Calculated properties

- H-covered Ru(0001) (1 ML, fcc sites), reaction MoF6 → MoF5* + F*, 1.01 nm² cell: r2SCAN+rVV10 (remark: the saddle may be that of another motion) Bader charge of the reacting Ru atom at the transition state 0.30 e, Bader charge of the reacting Mo atom at the transition state 2.81 e, Bader charge of the reacting F atom at the transition state -0.65 e